First-principles data

formula & space group & case & functional & interstitial carbon binding energy [eV] & partial atomic volume of a single added C atom [Å³] & C-induced change in net cell magnetic moment (one atom added) [μB] \\
\hline
Ni4GeSi3 & P21/m & interstitial C & DFT-r2SCAN & -2.92 & 9.3 & 0.00 \\
Zr₃Y₅N₈ & R3̄m & interstitial C atom & DFT-r2SCAN & -3.44 & 13.7 & 0.00 \\
Pt₂Sc & I4₁/amd & interstitial C atom & DFT-r2SCAN & -2.50 & 9.7 & 0.00 \\
PtB & R3̄m & interstitial C atom & DFT-r2SCAN & -2.96 & 13.3 & 0.00 \\
Ni5Ge3 & C2/c & interstitial C & DFT-r2SCAN & -2.35 & 10.7 & 0.00 \\
NiPdSi2 & P21/m & interstitial C & DFT-PBEsol & -2.23 & 7.6 & 0.00 \\
Pt₄Pd₄Nb & I4/mmm & interstitial C atom & DFT-r2SCAN & -1.62 & 9.3 & 0.00 \\
Ni₃Co₇ & Amm2 & interstitial C atom & DFT-r2SCAN & -1.27 & 5.6 & -2.05 \\
rock-salt CdO & - & interstitial C atom & DFT-r2SCAN & -4.52 & 27.8 & 0.00 \\
Ni₂₅Si₉ & P3̄ & interstitial C atom & DFT-r2SCAN & -1.79 & 5.8 & 0.00 \\
Ca2Hf7O16 & R-3 & interstitial C & DFT-r2SCAN & -5.41 & 10.1 & 0.00 \\
Ta₂TiC₂ & C2/c & C self-interstitial & DFT-r2SCAN & 2.06 & 1.9 & 0.00 \\
GaBeIr₂ & Fm3̄m & interstitial C atom & DFT-r2SCAN & -3.17 & 8.1 & 0.00 \\
Cu₄Ge & I4/m & interstitial C atom & DFT-r2SCAN & -2.92 & 10.5 & 0.00 \\
Lu₂O₃ & Ia3̄ & interstitial C atom & DFT-r2SCAN & -5.35 & 8.7 & 2 \\
B20 CoSi & - & interstitial C atom & DFT-r2SCAN & -4.47 & 11.1 & 0.00 \\